Formula, Space group, Case, Theory, Remark, Result
monoclinic HfO₂, "P2₁/c, No. 14", "defect pair of a W atom occupying a Hf lattice site and a S atom occupying an O lattice site, charge 0, spin 1, on the O site with 3 Hf at a mean 2.08 Å, about C1 symmetry, nucleus: O with 1 W at 2.10 Å and 3 Hf at 2.13 to 2.25 Å, 2.1 Å from the atom with the most spin", DD-PBE0 on HSE06 geometries, -, isotropic ¹⁷O hyperfine coupling a -1.67 MHz; axial ¹⁷O hyperfine coupling b (A∥ = a + 2b) -2.70 MHz; quadrupole coupling eQVzz/h of ¹⁷O -1.46 MHz; net spin on the atom (in its Voronoi cell) 0.071 electrons
α-Al₂O₃, "R3̄c, No. 167", "Hg atom occupying an Al lattice site, charge +2, spin 1/2, about C1 symmetry, nucleus: O with 3 Al at 1.93 to 2.11 Å and 1 Hg at 2.05 Å, 2.68 Å from the atom with the most spin", hybrid DFT (HSE06), -, isotropic ¹⁷O hyperfine coupling a -8.60 MHz; axial ¹⁷O hyperfine coupling b (A∥ = a + 2b) -11.0 MHz; quadrupole coupling eQVzz/h of ¹⁷O -9.58 MHz; field-gradient asymmetry η 0.37; net spin on the atom (in its Voronoi cell) 0.059 electrons; net s spin on the atom (in its PAW sphere) 0.002 electrons
monoclinic ZrO2, P21/c, "Mn on Zr's site, charge +2, spin 1/2, about C1 symmetry, nucleus: O with 1 Mn at 2.00 Å and 2 Zr at 2.33 to 2.50 Å, 2.0 Å from the atom with the most spin", hybrid DFT (HSE06), the ground state is unsure; may be spin-contaminated, isotropic ¹⁷O hyperfine coupling a 59.3 MHz; axial ¹⁷O hyperfine coupling b (A∥ = a + 2b) 127 MHz; quadrupole coupling eQVzz/h of ¹⁷O -13.7 MHz; field-gradient asymmetry η 0.44; net spin on the atom (in its Voronoi cell) -0.940 electrons; net s spin on the atom (in its PAW sphere) -0.015 electrons